Simulation summary

We ran r2SCAN+rVV10 on Th3P4-type Nd3Te4 and found that its shear modulus is 22.6 GPa, its Young's modulus is 60.1 GPa and its universal anisotropy index is 0.01.
When V5W4Mn (space group P4/mmm) is calculated with r²SCAN, the shear modulus is 67.1 GPa, the Young's modulus is 181 GPa and the universal anisotropy index is 0.73.
When DyVO3 (space group P21/c) is calculated with r2SCAN+U, the shear modulus is 95.6 GPa, the Young's modulus is 248 GPa, the Poisson ratio is 0.30, the density is 7.76 g/cm³, the hydrostatic bulk modulus is 202 GPa and the universal anisotropy index is 0.15.
When Ca2CoRuO6 (space group P-1) is calculated with r2SCAN+U, the shear modulus is 69.9 GPa, the Young's modulus is 184 GPa, the Poisson ratio is 0.32, the density is 4.96 g/cm³, the hydrostatic bulk modulus is 168 GPa and the universal anisotropy index is 0.38.